tetragonal Sc₂Ba₂O₅ (space group P4/mbm) by HSE06 hybrid DFT -> calculated band-gap energy 4.00 eV
monoclinic Ca₂La₂NiO₈ (space group P2₁/c) by r2SCAN meta-GGA -> calculated band-gap energy 1.48 eV
tetragonal HfTe₄ (space group P4/mcc) by HSE06 hybrid DFT -> calculated band-gap energy 0.00 eV
rhombohedral LiNa₃Si₃B₉ (space group R-3m) by r2SCAN meta-GGA -> calculated band-gap energy 1.58 eV
Cs2AgNdCl6 (space group Fm-3m) by HSE06 hybrid DFT (remark: 4f levels left out) -> calculated band-gap energy 5.22 eV
monoclinic Nb₃Ag₂O₇F₃ (space group P2₁) by HSE06 hybrid DFT -> calculated band-gap energy 3.00 eV
cubic Sn₆Ni₇Mn₄ (space group Im-3m) by r2SCAN meta-GGA -> calculated band-gap energy 0.00 eV
monoclinic WGdO₄Cl (space group C2/m) by HSE06 hybrid DFT -> calculated band-gap energy 4.58 eV
HgCd2BeO4 (space group Pmn21) by HSE06 hybrid DFT -> calculated band-gap energy 1.28 eV
tetragonal Ag₂SiAs₂ (space group I-42d) by HSE06 hybrid DFT -> calculated band-gap energy 0.49 eV
monoclinic Rb₂SeS₄ (space group C2) by HSE06+D3 -> calculated band-gap energy 2.33 eV
Cu3PS4 (space group Pmn21) by HSE06 hybrid DFT -> calculated band-gap energy 2.25 eV